Calculated properties

Q: What does HSE06 on r2SCAN+rVV10 geometries give for a coherent, periodic multilayer of rock-salt-type MgO and CaO with layers parallel to (001) (3 and 1 cation planes in turn, stress-free) (remark: not checked against measurements)?
A: The energy relative to 0.75 rock-salt MgO + 0.25 rock-salt CaO is 232.0 meV per formula unit.